Task: estimate the MACE-MPA-0 (machine-learned potential) result for TaCo4Cu (F-43m).
Answer: Poisson's ratio (Voigt–Reuss–Hill average) 0.328, longitudinal sound speed in the polycrystalline material 5.554 km/s, isotropic aggregate VS 2.811 km/s and Debye temperature (elastic) 408.8 K